compound  symmetry  case  functional  result  measured
rock-salt ZrC  Fm-3m, No. 225  -  r²SCAN  αV/3 at 300 K (r2SCAN, full QHA) 6.0 ×10⁻⁶ K⁻¹; degree of cancellation of the positive CTE contribution by negative thermal expansion (NTE) modes at T = 300 K, calculated with r2SCAN 0.0 %  linear thermal expansion coefficient = 7 10⁻⁶/K (B1, mean coefficient)
K2NaAlH6  Fm-3m  -  r²SCAN  theoretical density 1.72 g/cm³; energy relative to competing phases -31 meV per atom; cohesion energy 2.39 eV/atom  -
Ag2MnCl4  Cmmm  -  r2SCAN+U+rVV10  formation energy -1.04 eV/atom  -
LiSnSb  F-43m, No. 216  wavelength: 210, thickness: 10  r²SCAN  colour coordinate b* 1; chroma C* 1; fraction of incident solar radiation absorbed by a flat surface 13 %; luminous transmittance T_lum at a film thickness of 10 nm 20 %; width of the photon-energy range with indefinite permittivity 0.00 eV  -
PbDyCuS3  Pnma  -  r²SCAN  volume per atom 21.7 Å³ per atom  -
LiBiSiO₅  Cc, No. 9  -  a switching path (energies and Berry phases in r2SCAN)  intrinsic coercive electric field Ec 10.5 MV/cm  -
NaBe₂(BO₃)F₂  R32, No. 155  -  r²SCAN  net magnetization 0.00 μB/atom  -
double perovskite Ba₂MgWO₆  Fm-3m, No. 225  temperature: 600, bands: hse06, doping: 21  Boltzmann transport at a constant relaxation time (r2SCAN's bands fitted to HSE06's, with spin-orbit coupling)  S (p-type, 10²¹ cm⁻³, 600 K, constant τ) 232 μV/K; m*_cond (p = 10²¹ cm⁻³, T = 600 K) 2.35 m_e; p-type Fermi surface complexity factor Nv*K* (10²¹ cm⁻³, 600 K) 4.4; p-type PF_max (600 K, τ = 10 fs) 64.6 μW/(cm K²); p-type PF_max (best axis, 600 K, τ = 10 fs) 64.6 μW/(cm K²); p-type power factor anisotropy at 600 K (best-axis peak over worst-axis value at the same doping) 1.0  -